Computed values

According to r2SCAN with independent particles and HSE06's gap, at 589 nm, Ca4MgO5 (I4, No. 79) (gap: HSE06, wavelength: 589, thickness: 500) has a n at 589 nm (for ħω < direct Eg) of 1.83 and a birefringence Δn at 589 nm for a photon energy below the direct gap of 0.002.

At the r2SCAN with independent particles and HSE06's gap, at 589 nm level, ordered Mg0.5Zn0.5O (P3m1, No. 156) (gap: HSE06, wavelength: 589, thickness: 500) shows a n at 589 nm (for ħω < direct Eg) of 1.81 and a birefringence Δn at 589 nm for a photon energy below the direct gap of 0.002.

At the r2SCAN with independent particles and G0W0's gap, at 589 nm level, Sr3Nb2O8 (R-3m, No. 166) (gap: G0W0, wavelength: 589, thickness: 500) shows a n at 589 nm (for ħω < direct Eg) of 1.88 and a birefringence Δn at 589 nm for a photon energy below the direct gap of 0.025.

According to r2SCAN with independent particles and HSE06's gap, at 589 nm, YSGG (Y3Sc2Ga3O12) (gap: HSE06, wavelength: 589, thickness: 500) has a n at 589 nm (for ħω < direct Eg) of 1.93 and a birefringence Δn at 589 nm for a photon energy below the direct gap of 0.000.